DFT results

Task: estimate the DFT-r2SCAN result for FeRuTiHf [No. 99].
Answer: ΔH_f -0.50 eV/atom

Q: What does BEEF-vdW give for Eu2CuAu3Ge4 [C222] (remark: doubtful: it includes the strain energy of another functional's geometry)?
A: The ΔH_f is -0.40 eV/atom.

Task: estimate the DFT-r2SCAN result for Sn2AlAu9 [No. 123].
Answer: ΔH_f -0.03 eV/atom

Task: estimate the AM05 result for AlTi4C2Te [No. 187] (remark: doubtful: it includes the strain energy of another functional's geometry).
Answer: ΔH_f -0.74 eV/atom

Task: estimate the PET-OMAD-S (machine-learned potential) result for Sn2Ta3Zr [No. 42].
Answer: ΔH_f 0.04 eV/atom

Q: What does rSCAN give for Al4Hf2Zr [No. 139]?
A: The ΔH_f is -0.42 eV/atom.

Q: What does DFT-HSE06 give for AlAgMgSe3 [No. 8] (Cm order with 57% unlike pairs)?
A: The ΔH_f is -0.90 eV/atom.

Task: estimate the SCAN result for CuCaAs [No. 109] (remark: doubtful: it includes the strain energy of another functional's geometry).
Answer: ΔH_f -0.85 eV/atom

Task: estimate the SOGGA result for Ga10RuLa2 [No. 139].
Answer: ΔH_f -0.50 eV/atom

Task: estimate the DFT-r2SCAN result for Ag3AuZn [No. 8].
Answer: ΔH_f -0.05 eV/atom

Q: What does DFT (LDA) give for Nb2SbO7F [Cmmm] (remark: doubtful: it includes the strain energy of another functional's geometry)?
A: The ΔH_f is -2.58 eV/atom.

Task: estimate the r2SCAN+D3(BJ) result for ordered Ga0.5Al0.5Sb [No. 186].
Answer: ΔH_f 0.05 eV/atom

Q: What does DFT-PBEsol give for CoIr2W [No. 123]?
A: The ΔH_f is -0.20 eV/atom.

Q: What does DFT-r2SCAN give for TiCr2AlC2 [P63/mmc]?
A: The ΔH_f is -0.46 eV/atom.

Task: estimate the DFT-PBEsol result for Sn4Au2Cu [No. 12].
Answer: ΔH_f -0.16 eV/atom

Task: estimate the DFT-PBEsol result for CuAgRuCo [No. 25].
Answer: ΔH_f 0.44 eV/atom

Task: estimate the PET-OMAD-S (machine-learned potential) result for BaPd2Si [P63/mmc].
Answer: ΔH_f -0.69 eV/atom

Q: What does DFT-r2SCAN give for Mg3Zn2CdS3Se3 [Cm]?
A: The ΔH_f is -1.20 eV/atom.

Task: estimate the DFT-PBEsol result for NbTaCN [No. 166].
Answer: ΔH_f -0.94 eV/atom

Task: estimate the DFT-PBEsol result for Al2In3BSb6 [No. 156].
Answer: ΔH_f 0.13 eV/atom

Task: estimate the PET-OMAD-S (machine-learned potential) result for Cs4HClBr2 [P2/m].
Answer: ΔH_f -1.49 eV/atom

Q: What does DFT-PBEsol give for VNa2CsSe4 [No. 121]?
A: The ΔH_f is -0.91 eV/atom.

Task: estimate the DFT-r2SCAN result for AgWHf [No. 129].
Answer: ΔH_f -0.03 eV/atom

Task: estimate the BEEF-vdW result for NbSn2TiSe8 [No. 156].
Answer: ΔH_f -0.59 eV/atom